Calculated properties

* Hf substituting for Ru in amorphous Ru₅₀Zr₅₀, mean value over the sites sampled: r2SCAN meta-GGA (remark: not checked against measurements; a learned potential made the glass; only 2 sites gave a value; sites were chosen for an easy hop of the host's atom) migration barrier into a neighboring Ru vacancy 1.01 eV